First-principles data

At the rev-vdW-DF2 level, Al(N(CH3)2)2I adsorbed on Al/Cu-terminated θ-CuAl2(101) (remark: this method missed its lab check) shows an adsorption energy (negative if bound) of -2.51 eV and a formation energy (against Al(s), CH4(g), NH3(g), HI(g) and H2(g)) of -0.22 eV.